AlGa3O6 (space group Cm, monoclinic), under biaxial strain of +2% in the (010) plane, other dimensions fixed by PBEsol -> electron effective mass 0.26 m_e
Cd2Zn2S3Se (space group P3m1, trigonal), (0001)-plane biaxial strain: -1.5% by HSE06@PBE -> theoretical smallest direct gap 1.635 eV
Ni9Pt2Mn (space group P4/mmm, tetragonal) by MACE-MPA-0 (machine-learned potential) -> shear modulus (Hill average) 92.57 GPa, Young's modulus (Hill average) 240.9 GPa, elastic constant C11 283.9 GPa, elastic constant C12 163.8 GPa, elastic constant C13 162.0 GPa, elastic constant C33 274.3 GPa
NaCoO2 (space group P-3m1, trigonal) by PBE -> energy relative to the R-3m structure 45.40 meV/atom